- hydroxylated m-HfO2(001) with 7.6 bridging OH groups per nm², reaction O-Hf(NEtMe)3* + H2O → O-Hf(NEtMe)2(OH)* + HNEtMe (co-reactant's ligand exchange; following O-H* + Hf(NEtMe)4 → O-Hf(NEtMe)3* + HNEtMe; the grafted Hf is bonded to two O and one OH of the surface), 1.06 nm² cell: HSE06-D3(BJ)//r2SCAN+rVV10 (remark: not checked against measurements) adsorption energy before reaction (negative if bound) -0.90 eV, reaction energy (from the separated reactants to the separated products) -0.38 eV, reaction energy (from the separated reactants to the separated products, at the best site found) -1.13 eV, reaction energy (from the separated reactants to the adsorbed products, before desorption) -1.04 eV, desorption energy of the gaseous product 0.66 eV
- the gas-phase dissociation GaH3(NHMe2)⁻ (in loosely held pieces) → GaH3⁻ + HNMe2: ωB97M-V//ωB97X-D3(BJ) (remark: not checked against measurements; the ion is at best metastable; a dipole-bound anion wouldn't show in this basis) dissociation energy at 0 K 0.30 eV
- thermal ALD of RhAl on Al/Rh-terminated RhAl(110) from [RhCl(PF3)2]2, then Al(C2H5)3, doses: 10 Pa for 2 s then 100 Pa for 10 s, with 5 s purges: a mean-field microkinetic model on rev-vdW-DF2 (worse than guessing on published processes) (remark: this model missed its lab check; growth from the precursor alone may be false; self-limited growth, with solid C favoured) net Al growth per cycle (100 °C) 16 atoms/nm², net Rh growth per cycle (100 °C) 16 atoms/nm², net Al growth per cycle (200 °C) 17 atoms/nm², net Rh growth per cycle (200 °C) 17 atoms/nm², net Al growth per cycle (300 °C) 25 atoms/nm², net Rh growth per cycle (300 °C) 25 atoms/nm²
- pyridine adsorbed on dried amorphous SiO2, with strained, exposed Si and 1.4 free OH per nm², coverage 0.69 per nm², intact: ωB97M-V//r2SCAN+rVV10 (remark: the same calculation in r2SCAN+rVV10 missed its lab check; one small patch, and a learned potential made the glass; the surface is metastable, as it has a lower form) adsorption energy (negative if bound) -1.83 eV